DFT results

formula, case, theory, remark, base-10 logarithm of the forward reaction rate constant in s⁻¹ at 200 °C, base-10 logarithm of the forward reaction rate constant in s⁻¹ at 300 °C, base-10 logarithm of the forward reaction rate constant in s⁻¹ at 400 °C, "lg(k_rev/s⁻¹) at 300 °C, site-normalised, unit coverages"
CH3C(O)2CHC(CH3)O* → acac* + O* on the Mo(110) surface, acac: acetylacetonate, harmonic transition-state theory on rev-vdW-DF2, this method missed its lab check on barriers, 12.7, 12.8, 12.8, 0.3
reaction cyclo[C(CH2CH3)CH2CHCHCHCH]* → PhEt* + H* on Ru(10-11), PhEt: ethylbenzene, harmonic transition-state theory on r2SCAN+rVV10//rev-vdW-DF2, the same calculation in rev-vdW-DF2 missed its lab check on barriers, 11.0, 11.4, 11.7, 2.5